Crystal; Symmetry; Case; Method; Result
VZrS2Se2; P-3m1; -; r²SCAN+D3(BJ); "electronic density of states near the Fermi level (within about 0.4 eV) 0.350 states/eV per atom; spin polarisation of the electronic states near the Fermi level 76.20 %; maximum atom-resolved spin moment 1.379 μB"
ZrBr2I2; C2/c; -; M11; "theoretical largest energy gap near the Fermi level 7.771 eV; theoretical energy of the lowest unoccupied state relative to the highest occupied state 7.771 eV"
Ba3RuN3; P63/m; -; r2SCAN meta-GGA; "lattice constant a 8.225 Å; c lattice constant 5.511 Å; ρ 5.709 g cm⁻³; avg. NN distance rNN 2.251 Å; shortest nearest-neighbor distance 1.837 Å"
Ca2Rh4NiB4; Fmmm; copper-on-rhodium substitution (site 1 of 2), substituted fraction x = 1/12; HSE06 hybrid DFT; electronic density of states near the Fermi level (within about 0.4 eV) 0.141 states/eV per atom
BaHfWN4; P21/m; -; HSE06 hybrid DFT; theoretical band gap 3.05 eV
Al2MnWO8; Cmmm; -; HISS; me* 0.56 m_e
CsRu2As2; I4/mmm; (101)-oriented surface, 15.5 Å thick layer; r²SCAN+D3(BJ)-ATM; electronic density of states near the Fermi level (within about 0.2 eV) 0.648 states/eV per atom
PtSi; -; (110)-oriented film, thickness ≈ 8 Å, Al substituted for the outermost Si; GGA-PBEsol; "avg. NN distance rNN 2.361 Å; vertical height h between the lowest and highest atoms 6.792 Å; substituent–host NN distance in the slab 2.377 Å"